Crystal	System	Theory	Remark	C 1s initial-state shift vs. C bound to 2 F in CF2(g) [eV]
Al2O3 (amorphous, bare surface)	C atom (in CF; bonded to F, and to O and Al of the surface) of reacted CF2 (split into CF (on Al and O) and F (on Al)), surface concentration Γ = 0.90 nm⁻²	r²SCAN ΔSCF on r²SCAN+rVV10 geometries	not checked against measurements; one small patch, and a learned potential made the glass; other products may be lower	-0.50